| Formula | Case | Theory | Remark | Result |
|---|---|---|---|---|
| am-SiO2 with a surface OH concentration of 4.1 per nm² | C atom (in C3H7O2V; bonded to H, O and 2 C) of the adsorbed product of the step O-H* + O-VO(OiPr)2* → (O)2VO(OiPr)* + iPrOH (earlier: VO(OiPr)3 binds at O-H and loses OiPr as iPrOH), surface concentration Γ = 0.69 nm⁻² | r2SCAN ΔSCF on r2SCAN+rVV10 geometries | not checked against measurements; one small patch, and a learned potential made the glass; the surface is metastable, as it has a lower form; the product may have lower forms | core-level C 1s binding-energy shift (relative to C bonded to H, O and 2 C in gaseous VO(OiPr)3) 0.56 eV; initial-state part of the C 1s shift (relative to C bonded to H, O and 2 C in gaseous VO(OiPr)3) 1.02 eV; final-state (screening) part of the C 1s shift (relative to C bonded to H, O and 2 C in gaseous VO(OiPr)3) -0.46 eV |
| MgZnO2 (Pmc2₁) with 3.12% Mo on the Zn site, 6.6×10²⁰ Mo atoms/cm³ | ordered alloy, periodic array of neutral dopants, at the undoped r2SCAN lattice, site symmetry 1, no spin-orbit coupling | LAK on r2SCAN geometries | not checked against measurements; another form is close in energy, and other methods may prefer it | calculated mean energy of the lowest majority-spin Mo d level in the gap above the valence band edge 1.53 eV; calculated bottom of the lowest majority-spin Mo d level in the gap (above the valence band edge) 1.43 eV; calculated maximum energy of the lowest majority-spin Mo d band in the gap relative to the valence band maximum 1.63 eV; occupancy of the lowest-lying majority-spin Mo d gap state 100 %; share on Mo of the lowest majority-spin Mo d level in the gap 77 % |